Formula  Space group  Functional  Result
BaTiTe$_{3}$  C222$_{1}$, orthorhombic  r2SCAN+rVV10  Ba 5d partial density of states at the Fermi level per eV per Ba atom 0.032; Ti 3d partial density of states at the Fermi level per eV per Ti atom 0.36; Te 5s partial density of states at the Fermi level per eV per Te atom 0.003; Te 5p partial density of states at the Fermi level per eV per Te atom 0.13
Cs$_{3}$Rb$_{2}$NaAs$_{2}$  P3m1, trigonal  r2SCAN+rVV10  V/N 42.6 A^3/atom
Mg$_{2}$CdS$_{3}$  Fdd2, orthorhombic  r2SCAN meta-GGA  average Bader volume of Mg 6.4 Å3; average Bader volume of Cd 20.6 Å3; average Bader volume of S 36.0 Å3
V$_{3}$As$_{2}$O$_{9}$  P4bm, tetragonal  r2SCAN+U+rVV10  distance to the convex hull 28 meV atom⁻¹; calculated density 4.34 g cm⁻³
CaYIr  C2/m, monoclinic  r2SCAN meta-GGA  avg. Im ε$_{inter}$ for λ from 800 to 2500 nm 23
KZnAs  P$\bar{6}$m2, hexagonal  r2SCAN+rVV10  Pugh's ratio B/G 1.44; compressional wave velocity 4.36 km s⁻¹; S-wave velocity V$_{S}$ 2.62 km s⁻¹; average acoustic velocity 2.90 km s⁻¹; Debye temperature θ$_{D}$ 292 K; theoretical minimum κ$_{L}$ 0.61 W m⁻¹ K⁻¹
K$_{2}$FeGeTe$_{4}$  I$\bar{4}$2m, tetragonal  r2SCAN+rVV10 shifted to the HSE06 gap  n(E ⊥ c) at 589 nm 2.83; refractive index along the c axis at 589 nm 2.56
SrLa$_{4}$Sb$_{5}$  Immm, orthorhombic  r2SCAN+rVV10  stiffness coefficient c$_{11}$ 80.5 GPa; stiffness coefficient c$_{12}$ 18.2 GPa; stiffness coefficient c$_{13}$ 56.1 GPa; stiffness coefficient c$_{22}$ 121 GPa; stiffness coefficient c$_{23}$ 17.7 GPa; stiffness coefficient c$_{33}$ 79.7 GPa
Pa$_{2}$O$_{2}$Cl$_{5}$  Cmmm, orthorhombic  r2SCAN+rVV10  V$_{zz}$ at the O nucleus 0.86 ×10²¹ V/m²; η$_{Q}$(O) 0.08; modulus of the oxygen nuclear quadrupole coupling e²Qq/h 0.532 MHz; highest zero-field quadrupole resonance frequency of the O nuclei 0.159 MHz
beta-NaFeO2-type zinc germanium nitride  -  r2SCAN meta-GGA  stiffness coefficient c$_{44}$ 93.8 GPa; stiffness coefficient c$_{55}$ 84.5 GPa; stiffness coefficient c$_{66}$ 107 GPa
Rb$_{2}$CuCl$_{2}$F$_{4}$  I4/mmm, tetragonal  r2SCAN meta-GGA  distance to the convex hull 71 meV atom⁻¹; atomisation energy per atom 3.23 eV per atom; calculated density 3.79 g cm⁻³
CsCeCu$_{2}$As$_{2}$  P$\bar{3}$m1, trigonal  r2SCAN meta-GGA  Ce local moment 0.95 μ_B